Calculated properties

HSE06 on r²SCAN geometries run on InGaZnO₄ (amorphous, low density, 5.53 g/cm³), In atom (neighbours O at 2.12, 2.15 and 2.17 Å; H at 1.78 Å; nearest metal Ga at 3.34 Å; 1.78 Å from the defect) at an O vacancy with one H 2.6 Å away (charge 0; as H on metal; the missing O was bonded to 4 In; the metals nearest to the vacant site are In at 2.1 Å, In at 2.2 Å, In at 2.6 Å, In at 2.7 Å and Ga at 3.6 Å) (remark: not checked against measurements; a learned potential made the glass; this method's Ga and In couplings were 30 to 70% too small in two measured radicals; the isotropic part lacks core polarization; this form is never the stable one in HSE06) finished: Fermi contact term for ¹¹⁵In = 642 MHz, ¹¹⁵In hyperfine interaction along the principal axis of weakest coupling = 573 MHz, intermediate-magnitude principal value of the ¹¹⁵In hyperfine tensor = 574 MHz, largest-magnitude principal value of the ¹¹⁵In hyperfine tensor = 779 MHz